Computed values

[vdW-DF-C09] Au2 Ca1 Mg1, slab cut parallel to the (10-10) plane, about 9 Å thick (on the ordered crystal's own axes): average DOS within approximately ±0.2 eV of the Fermi level = 0.392 states/eV per atom
[TM] MnCo2Al (Fm-3m): average DOS within approximately ±0.4 eV of the Fermi level = 0.625 states/eV per atom, spin polarization near the Fermi level = 68.63 %, maximum local spin moment = 2.602 Bohr magnetons
[PET-OMat-S (machine-learned potential)] C1 Mo2 N3 Ti2 (P3m1), tin-for-titanium substitution (Sn_{Ti}) (next to 3 C and 3 N), 1 in 8: substitution energy = 5.29 eV
[DFT (r2SCAN)] Fe1 La2 O6 Pd1 (R-3) (remark: not the ground state): average DOS within approximately ±0.4 eV of the Fermi level = 0.182 states/eV per atom, spin polarization near the Fermi level = -96.71 %, maximum local spin moment = 3.715 Bohr magnetons
[MS0] La1 O6 Sr2 Ta1 (C2/m): hole conductivity effective mass (directional harmonic mean) = 3.439 m_0
[HSE12s] F4 La3 Nd1 S4 (I4mm): computed VBM–CBM gap = 2.23 eV
[TM] Cu2 Pt3 (P4/m), neutral vacancy on the platinum sublattice (V_{Pt}) (next to 6 Cu and 6 Pt), 30-atom cell, Pt-rich (remark: doubtful: it includes the strain energy of another functional's geometry): formation enthalpy = 1.83 eV
[SOGGA] Mg4Sc5Au (P4/mmm): average DOS within approximately ±0.4 eV of the Fermi level = 1.062 states/eV per atom
[SCAN+rVV10] A15 Nb3Pt: average DOS within approximately ±0.4 eV of the Fermi level = 1.045 states/eV per atom
[hybrid DFT (HSE06)] In1 Mg1 Ni1 Pd1 (F-43m) (remark: doubtful: it includes the strain energy of another functional's geometry): formation energy per atom = -0.53 eV per atom
[N12-SX] Ga1 In2 N6 Sc3 (Amm2), neutral vacancy on the scandium sublattice (V_{Sc}) (site 3 of 3), 24-atom cell: computed largest gap near EF = 1.044 eV, computed energy gap between occupied and unoccupied states = 0.000 eV
[DFT-LDA] Ge1 Ni2 Si5 Zr6 (P1), far pair: average DOS within approximately ±0.4 eV of the Fermi level = 0.503 states/eV per atom